Simulation summary

compound; symmetry; functional; DOS at EF with SOC [per eV per atom]
rhombohedral Zr₂PTe; No. 160; r²SCAN; 0.52